{"formula": "TaNbN₂(112̄0)", "sg": "P6̄m2, hexagonal", "case": "film 7.4 angstroms in thickness", "xc": "PET-OMAD-S (machine-learned potential)", "surface formation energy [J m-2]": 2.57}
{"formula": "WMoSi₄(100)", "sg": "C2/m, monoclinic", "case": "film 7.8 angstroms in thickness", "xc": "DFT (PBEsol)", "average DOS within approximately ±0.2 eV of the Fermi level [states/eV per atom]": 0.556}